Simulation summary

Within HSE06, the holmium iron boride HoFe₃B₂ (P6/mmm, No. 191) is found to have a computed band-gap energy of 0.00 eV.
Within r²SCAN+rVV10, Ti3SnSe3Te5 (P3m1) is found to have a computed band-gap energy of 0.00 eV.
Sr₂CaPBi (P4/mmm, No. 123) (pressurized to 6 GPa) was studied in HSEsol, where its computed band-gap energy equals 0.46 eV.
Within HSE06, K₄CuAgSbBi (Cm, No. 8) is found to have a computed band-gap energy of 1.55 eV.
Within HSE06, BeNa₂GeS₄ (I4̄, No. 82) is found to have a computed band-gap energy of 4.16 eV.
Within rSCAN, Pb₃SiO₅ (I4/mcm, No. 140) is found to have a computed band-gap energy of 2.14 eV.
Within r2SCAN, PdFe15 (Pm-3m) is found to have a computed band-gap energy of 0.00 eV.
CH₆F₆N₃As (R3̄m, No. 166) (pressurized to 1.5 GPa) was studied in B3LYP, where its computed band-gap energy equals 5.15 eV.
CH5NO2 (Pc) was studied in LDA, where its computed band-gap energy equals 4.67 eV.
the manganese rhodium antimonide Mn₂Rh₃Sb (P3̄m1, No. 164) was studied in r2SCAN, where its computed band-gap energy equals 0.00 eV.
the ruthenium iridium oxide RuIrO₄ (Cmmm, No. 65) (under uniaxial strain of +3% in the [010] direction) was studied in r2SCAN, where its computed band-gap energy equals 0.00 eV.
Within WC+SOC, intermetallic Mg₆Rh₂Pt (P3̄m1, No. 164) is found to have a computed band-gap energy of 0.00 eV.
Within HSE06+D3(BJ), LiCuBi₂O₂S₂ (P4̄m2, No. 115) is found to have a computed band-gap energy of 1.67 eV.
Within HSE06, Mg₅ZnSe₃Te₃ (P3m1, No. 156) (biaxial ε_∥ = -0.75%, (112̄0) plane) is found to have a computed band-gap energy of 2.53 eV.
Within HISS+SOC, the vanadium tungsten boride VWB₄ (Pmmm, No. 47) (under uniaxial strain of +2% in the [100] direction) is found to have a computed band-gap energy of 0.00 eV.
RbTaO3 (Pm-3m) (on the lattice of KTaO3) was studied in r²SCAN0, where its computed band-gap energy equals 4.54 eV.